First-principles data

S4SeTi (P2/m, monoclinic) by r2SCAN+D3(BJ) -> harmonic mean of the directional hole effective masses 0.144 mₑ, shear modulus (VRH average) 28.19 GPa, Young's modulus E in the Hill approximation 68.52 GPa, νH 0.215